Computed values

CuMgAuO2 [Amm2]; r2SCAN meta-GGA; E_f -1.5 eV/atom
GdInO2 [P3m1]; r2SCAN meta-GGA; E_f -2.7 eV/atom
Ge2MoO7 [I2_12_12_1]; r2SCAN+rVV10; E_f -1.8 eV/atom
ordered In0.25Al0.75N [P2_1]; r2SCAN meta-GGA; E_f -1.2 eV/atom
Y5Si2 [C2/c]; r2SCAN meta-GGA; E_f -0.6 eV/atom
BaBiCuF7 [Pna2_1]; r2SCAN meta-GGA; E_f -2.8 eV/atom
V14Mo31N48 [P-31m]; r2SCAN meta-GGA; E_f -0.8 eV/atom
Nb3NiSi2 [Pnma]; r2SCAN meta-GGA; E_f -0.7 eV/atom
BaTiO [P-1]; r2SCAN meta-GGA; E_f -1.9 eV/atom
LaAl3Te6 [C2/c]; r2SCAN+rVV10; E_f -0.9 eV/atom
Bi3GaSe6 [P-3m1]; r2SCAN+rVV10; E_f -0.4 eV/atom
Ag3As2 [P2/m]; r2SCAN+rVV10; E_f 0.0 eV/atom